Computed values

DFT (LDA) gives Co2Fe3Dy (#191) (compare: mixture) (remark: 4f moments left out) a largest magnetic moment on any atom from DFT-LDA of 1.61 μ_B.
DFT (LDA) predicts that ScDy2Ge2 (#127) (compare: mixture) (remark: 4f moments left out) has a largest magnetic moment on any atom from DFT-LDA of 0.00 μ_B.